First-principles data

| crystal | system | theory | remark | result |
|---|---|---|---|---|
| loss of H⁺ from [ScCl(H2O)5]²⁺ to form [ScCl(OH)(H2O)4]⁺ in aqueous solution | - | ωB97M-V/SMD//B3LYP-D4 with no outer waters and a literature proton hydration energy | this method missed its lab check; the method's mean absolute error on like measurements is 4.1 log units | pKa (25 °C) -1.0; standard Gibbs energy of reaction (ΔrG°) at 25 °C -5.5 kJ/mol |
| loss of H⁺ from [Co(HSO4)(H2O)5]²⁺ to form [Co(SO4)(H2O)5]⁺ in aqueous solution | ligand, in any protonation state: sulfate | PBE0-D3(BJ)/SMD//B3LYP-D4 with no outer waters and a literature proton hydration energy | the same calculation in ωB97M-V/SMD missed its lab check; the method's mean absolute error on like measurements is 4.1 log units | pKa (25 °C) -9.8 |
| the aqueous equilibrium [Ru(SO4)2(H2O)4]⁻ ⇌ [Ru(SO4)2(OH)(H2O)3]²⁻ + H⁺ | ligand, in any protonation state: sulfate | ωB97M-V/SMD//B3LYP-D4 with no outer waters and a literature proton hydration energy | this method missed its lab check; the method's mean absolute error on like measurements is 4.1 log units | pKa (25 °C) 1.8; standard Gibbs energy of reaction (ΔrG°) at 25 °C 10.5 kJ/mol |
| dissociation step [Sc(C4H4O6)(H2O)4]⁺ = [Sc(C4H3O6)(H2O)4] + H⁺ (aqueous) | ligand, in any protonation state: L-tartrate | PBE0-D3(BJ)/SMD//B3LYP-D4 with no outer waters and a literature proton hydration energy | the same calculation in ωB97M-V/SMD missed its lab check; the method's mean absolute error on like measurements is 4.1 log units | pKa (25 °C) 4.5 |